Calculated properties

Formula & Space group & Theory & Result \\
\hline
Hf2TaIr & P4/mmm & r²SCAN & D_calc 16.34 g/cm3; nearest-neighbor distance averaged over all atoms 2.859 Å; a 3.269 Å; c lattice constant 6.944 Å; mean Ir-site bond distance (CN = 8) 2.826 Å \\
YInSb2S8 & C2/m & r2SCAN+D3(BJ) & D_calc 4.114 g/cm3; nearest-neighbor distance averaged over all atoms 2.551 Å; a 11.78 Å; b lattice parameter 7.400 Å; c lattice constant 8.774 Å; ∠(a, c) of the conventional cell 132.0 degrees \\